Calculated properties

tetragonal (P42/nmc) HfO2 with Ba on 3.12% of the cation sites and compensating vacancies on 1.56% of the O sites (clamped to the polar phase's (001) plane at +1% biaxial strain, in its own lowest orientation, one quasi-random Hf31BaO63 cell) was studied in r2SCAN+rVV10 (remark: not checked against measurements; the tetragonal cell is distorted, and is tetragonal only on average), where its short lattice constant of the pseudocubic cell equals 5.069 Å, its intermediate pseudo-cubic cell parameter equals 5.074 Å and its pseudocubic long-axis length equals 5.305 Å. The reaction Si-F + HF → Si-F + HF of one molecule with one Si-F bond in F-doped silicon oxide (SiOF) with 7 at.% F (amorphous Si36F8O68 model) (at one 1.59 Å bond picked as typical, with the attacked Si bonded to 1 F and 3 O, and the leaving F to 1 Si) was studied in PBE0-D3(BJ) on r2SCAN+rVV10 geometries (remark: the glass is a bond-switching model), where its computed zone-center band gap of the bare supercell before adding the molecule equals 8.47 eV, its computed reactant-state energy gap of the cell at the Gamma point (molecule alongside) equals 8.45 eV, its computed supercell bandgap at the Γ point in the transition state equals 8.42 eV and its computed supercell band gap at Γ in the product state equals 8.47 eV. Within GGA-PBEsol, As migration by the vacancy mechanism in 4H-SiC [P63mc] (path: the lowest for long-range travel, on Si's site, paired with a vacancy of Si, charge +1) (remark: a change of spin could lower the barrier; a rival form or path lies close; not checked against measurements) is found to have a volume of migration, defined as +∂Em/∂p of 9.5 Å³, a strain derivative of the migration barrier for biaxial strain in the (001) plane (tensile positive) of -97 meV/%, a smallest signed change in migration barrier per unit tensile strain over all orientations, uniaxial stress along [100] of -123 meV/% and a max. dE_m/dε over orientations (uniaxial stress ∥ [100], tensile ε > 0) of 131 meV/%. the gas-phase reaction CH3CH(CH3)NC(CH3)NC(CH3)CH3 → CH3CHNC(CH3)NC(CH3)CH3 + CH3 was studied in ωB97M(2)//PBE0-D3(BJ) (remark: not checked against measurements), where its enthalpy of reaction at 298 K equals 324.1 kJ mol⁻¹. A missing As atom neighboring a missing Ga atom in CuAu-I ordered In0.5Ga0.5As (In and Ga in alternate (001) planes (the real alloy is mostly random), charge -2) was studied in r²SCAN (remark: such values missed their lab check, which had only other elements; one k-point can split like atoms by about 0.3 eV), where its initial-state Ga 2p core-level binding energy shift relative to the pristine crystal for an atom 5.2 Å from the defect center equals -0.66 eV. Within rev-vdW-DF2//r2SCAN+rVV10, tetrakis(dimethylamido)titanium adsorbed on a full inhibitor layer of (dimethylamino)trimethylsilane (bound by SiMe3(NMe2) + H* → SiC3H9* + C2H7N; 3.4 per nm²), less one molecule per cell, on non-crystalline TiO2 with 4.1 surface OH groups per square nanometer (1.46 nm² cell) (remark: not checked against measurements; one patch of a glass that a learned potential made) is found to have a ΔE_ads for the molecularly adsorbed state (negative = stable) of -0.72 eV. A surface Al atom (bonded to 5 O, and to O of the adsorbate; 0.9 Å below the adsorbate-free surface's top heavy atom) beside the adsorbed product of the step OH* + CF3COOH → O2CCF3* + H2O on hydroxylated α-Al2O3(0001) termination with 15.3 μ-OH/nm² (coverage 0.73 per nm²) was studied in r2SCAN ΔSCF on r2SCAN+rVV10 geometries (remark: its lab check passed, but had no case like this; its calibration, in a metal, may not carry over; the product may have lower forms), where its Al 2p3/2 core-level binding energy (CLBE, from the surface's pre-adsorption vacuum level, aligned to one measured peak) equals 77.78 eV. the reaction Pt(CH3)(Cp)* → Pt(Cp)* + CH3* on Si-terminated PtSi(011) (axes b < a < c) was studied in harmonic transition-state theory on r2SCAN+rVV10//rev-vdW-DF2 (remark: the same calculation in rev-vdW-DF2 missed its lab check on barriers; the surface itself rearranges; the saddle is mainly another motion than the bond's breaking), where its log₁₀ of the forward rate constant kf (s⁻¹) at 200 °C equals 9.0, its log₁₀ of the forward rate constant kf (s⁻¹) at 300 °C equals 9.7 and its log₁₀ of the forward rate constant kf (s⁻¹) at 400 °C equals 10.2.